DFT results

Calculations on a vacant N site near the interface of SiO<sub>2</sub> on both polar faces of Al<sub>0.25</sub>Ga<sub>0.75</sub>N (0.7 Å into the Al0.25Ga0.75N from interface 2, the N face, (000-1), of Al0.25Ga0.75N against SiO2, at a site bonded to 1 Al + 2 Ga + 1 Si) with DFT (r2SCAN) (remark: one site in one model; the defect moves or rebonds away from this site; includes a wider rearrangement of the stack; the same calculation in HSE06 missed its lab check) yield a thermodynamic charge transition level ε(+3/+1) referenced to the Al<sub>0.25</sub>Ga<sub>0.75</sub>N valence band maximum of 0.79 eV.
With hybrid DFT (HSE06), we obtain for an H interstitial near the Al<sub>2</sub>O<sub>3</sub>/Al<sub>0.25</sub>Ga<sub>0.75</sub>N(0001) interface (2.4 Å into the Al0.25Ga0.75N from interface 2, the N face, (000-1), of Al0.25Ga0.75N against Al2O3, bonded to 1 N at charge +1, bonded to 2 Al + 1 Ga at charge -1) (remark: one site in one model; one charge is only metastable; this method missed its lab check) a thermodynamic charge transition level ε(+1/0) referenced to the Al<sub>0.25</sub>Ga<sub>0.75</sub>N valence band maximum of 4.61 eV, an E<sub>CBM</sub>(Al<sub>0.25</sub>Ga<sub>0.75</sub>N) − ε(+1/0) of -0.90 eV, an ε(+1/0) − E<sub>VBM</sub>, a-Al<sub>2</sub>O<sub>3</sub> of 5.65 eV and a (+1/0) charge transition level below the CBM of amorphous Al<sub>2</sub>O<sub>3</sub> of -0.21 eV.
Calculations on an Al vacancy near the interface of Si3N4 on the polar faces of Al0.25Ga0.75N (1.4 Å into the Al0.25Ga0.75N from interface 2, the N face, (000-1), of Al0.25Ga0.75N against Si3N4, at a site bonded to 4 N) with DFT (r2SCAN) (remark: one site in one model; a metastable level in HSE06; includes a wider rearrangement of the stack; not converged with the cell's size; the same calculation in HSE06 missed its lab check) yield a thermodynamic charge transition level ε(+1/-2) referenced to the Al<sub>0.25</sub>Ga<sub>0.75</sub>N valence band maximum of 1.28 eV.